crystal; symmetry; method; remark; result
TaWS4; Pmma; HSE06+D3(BJ); -; calculated band-gap energy 0.0 eV
intermetallic YZrCo2; P4/mmm; r²SCAN-L; doubtful: it includes the strain energy of another functional's geometry; formation enthalpy -0.3 eV/atom